(Ga0.896Al0.104)2O3 (No. 12), disordered solid solution
functional: HSE06
calculated band gap with spin-orbit coupling: 4.37 eV
calculated least direct gap: 4.39 eV
calculated gap bowing: 0.68 eV